formula, space group, functional, remark, heat of formation [eV per atom]
hexagonal Ga₃Hf₃Nb₂, P6₃/mcm, GGA-PBE, doubtful: it includes the strain energy of another functional's geometry, -0.42
orthorhombic CaFeSn, Imm2, GGA-PBE, -, -0.14
rhombohedral Cd₅STe₄, R3m, GGA-PBEsol, -, -0.40
orthorhombic Al₄NbTi, Amm2, r²SCAN, -, -0.45
triclinic F₁₂HgPt₂Zn, P1̄, GGA-PBEsol, -, -1.66
Mg4Ta2S9, P-3c1, MACE-MPA-0 (machine-learned potential), -, -1.11
orthorhombic CoGeSn, Pbca, GGA-PBE, -, -0.05
orthorhombic Mo₂S₈WZr, Pmm2, optB88-vdW, -, -1.13
orthorhombic C₂GeRe₄SiY₂, Amm2, PET-OMat-S (machine-learned potential), -, -0.39
orthorhombic GePt₂, Pnma, SCAN, doubtful: it includes the strain energy of another functional's geometry, -0.38
Ti2VCN2, P-3m1, GGA-PBE, doubtful, -1.22
orthorhombic C₃SiTaTi, C222, PET-OMAD-S (machine-learned potential), -, -0.02